## unsupported 8-cation-layer (101) slab cleaved from ferroelectric o-HfO₂ (Pca21), 1 adsorbed H₂O per face in a 36 Å² cell, negative face given 1 H⁺ taken from the positive face, polar direction c
one-shot HSE06 on r2SCAN+rVV10 orbitals and geometries results
remark: not checked against measurements
γ_surf (mean of both faces, relative to the crystal and free H2O at 0 K): 0.88 J/m²
excess energy over the bulk monoclinic (P21/c) polymorph and free H₂O molecules at 0 K: 322.3 meV per cation
energy of the parent bulk crystal relative to the bulk monoclinic (P21/c) phase: 71.9 meV per cation
total adsorption energy E_ads of H₂O per cell, referenced to the clean film (negative = exothermic): -4.767 eV

## m-ZrO₂ (100) slab in vacuum (P21/c, 6 cation layers), 1 HF adsorbed on each surface per 28 Å² cell
one-shot HSE06 on r2SCAN+rVV10 orbitals and geometries results
remark: not checked against measurements
γ_surf (mean of both faces, relative to the crystal and free HF at 0 K): 0.41 J/m²
excess energy over the bulk monoclinic (P21/c) polymorph and free HF molecules at 0 K: 117.5 meV per cation
total-energy change on adsorption per HF added to the pristine slab (negative if stabilizing): -2.106 eV